Simulation summary

PbSn₃O₈ in Cmmm, neutral O-site vacancy (V_O) (site 2 of 3), 24 atoms per supercell, pure elements as reference | vdW-DF-cx | formation energy E_f 2.4 eV
La₃In₄Ge in I4/mcm | optB88-vdW | formation energy from the elements -0.6 eV/atom
CuSn4 in Ccce, (010) surface, 12.1 Å film | PBE | mean distance to the closest neighbouring atom 2.770 Å | z_max − z_min of the slab's atomic positions 8.853 Å | shortest interatomic contact 2.731 Å
Si₅C in P6̄m2, Ga atom occupying a Si lattice site (Ga_Si) (site 3 of 5), on 1 of 30 sublattice sites | r2SCAN | density of states within about 0.4 eV of the Fermi energy 0.093 states/eV per atom